formula	space group	case	theory	remark	net magnetic moment μ [μB per atom]	lab value
Fe6Ni8AlGa	Cmmm	-	HISS	-	1.39	-
Sr3EuMg4Bi8	Amm2	-	HSE06	-	0.44	-
Pu2Pt(001) surface	Pnma	9.2 Å slab	HSE06	-	3.86	-
PtNi2	-	(001)-oriented film, thickness ~11 Å, Co replacing the outermost Ni atoms	PBEsol	doubtful	0.82	-
Ba3Au4	-	(010)-oriented film, thickness ~12 Å, Ni replacing the outermost Au atoms	r2SCAN	-	0.03	-
L12 triiron aluminide	Pm-3m	-	HSE03	-	2.08	Fe3Al (Fm-3m): saturation moment per atom 1.3 μB
FrVTe2	C2/c	-	HISS	-	0.50	-
Ti2CrCo(110) surface	P4/mmm	8.4 Å slab	LDA	-	0.45	-
YFeF6	C2/m	-	HISS	-	0.62	-
Mn2FePtNi6Pd2	P1	-	HSE06	-	1.43	-
Co4PdNi	Amm2	-	HISS	doubtful: the run may have ended in a false, metastable or unconverged electronic or spin state	1.50	-
CrPd2O6	C2/m	two-dimensional (2D) nanosheet, 3L	HSE06	-	0.22	-
potassium tetrachloroferrate(III)	P21/c	(001) surface, 9.7 Å slab	r2SCAN	-	0.83	-
Ti5Zn4Al(101) surface	P4/mmm	8.3 Å slab	r2SCAN	-	0.63	-
MnPd4Al5(110) surface	P4/mmm	8.5 Å slab	HSE06	-	0.36	-
WV3Se8	Cm	sheet, 2 layers	r2SCAN+rVV10	-	0.23	-